DFT results

| formula | space group | functional | remark | m$_{e}$* [m_e] |
|---|---|---|---|---|
| Hg$_{3}$SbI$_{3}$ | Pm | mTASK | - | 0.09 |
| Mg$_{4}$BeCdTe$_{6}$ | Cm | optPBE-vdW | - | 0.16 |
| InGaSTe$_{2}$ | Cc | TASK | - | 0.40 |
| SrTeSO$_{6}$ | R3 | rVV10 | - | 1.02 |
| RbAgHfF$_{6}$ | P312 | DFT-PBEsol | - | 0.69 |
| MgCdGe2P4 | I-4 | DFT-PBEsol | doubtful: two programs disagree under PBEsol | 0.19 |
| Cs2K2Cd2Te3Se | C2 | DFT-PBEsol | - | 0.15 |
| AgC$_{2}$N$_{3}$ (silver dicyanamide) | Cmcm | r2SCAN+D3(BJ) | - | 0.42 |